Fe3Zn2 [R-3m] / DFT-r2SCAN / net magnetic moment μ: 0.00 Bohr magnetons per atom
intermetallic FeCoAl2 [P4/mmm, tetragonal] / DFT-r2SCAN / net magnetic moment μ: 0.21 Bohr magnetons per atom
intermetallic Pm5Cu6 [Cmmm, orthorhombic] / DFT-r2SCAN (remark: 4f moments left out) / net magnetic moment μ: 0.00 Bohr magnetons per atom
GdCuO2 (gadolinium copper oxide) [R-3m, rhombohedral] / DFT-r2SCAN / net magnetic moment μ: 0.00 Bohr magnetons per atom
LiLa4CuO8 [Cmmm] / DFT-r2SCAN / net magnetic moment μ: 0.00 Bohr magnetons per atom
intermetallic Hf6Zn7 [R-3m, rhombohedral] / DFT-r2SCAN / net magnetic moment μ: 0.00 Bohr magnetons per atom
CaHgZn2S4 (calcium mercury zinc sulfide) [I-42m, tetragonal] / DFT-r2SCAN / net magnetic moment μ: 0.00 Bohr magnetons per atom
chromium tantalate (CrTaO4) [I4_1md, tetragonal] / r2SCAN+U / net magnetic moment μ: 0.00 Bohr magnetons per atom
indium gallium zinc oxide (ZnInGaO4) [R3m, rhombohedral] / DFT-r2SCAN / net magnetic moment μ: 0.00 Bohr magnetons per atom
Sr2IrN2 (strontium iridium nitride) [I4/mmm, tetragonal] / DFT-r2SCAN / net magnetic moment μ: 0.00 Bohr magnetons per atom
Ta2ReOs [Fm-3m] / DFT-r2SCAN / net magnetic moment μ: 0.00 Bohr magnetons per atom
BiSe2 [C2/m] / r2SCAN+rVV10 / net magnetic moment μ: 0.00 Bohr magnetons per atom